At the r2SCAN+rVV10 level, SrTa4O11 (space group P6322) shows an energy of formation of -3.26 eV per atom.
According to HSE, PbSb2O6-type CaSb2O6 (space group P-31m) has an energy of formation of -1.91 eV per atom.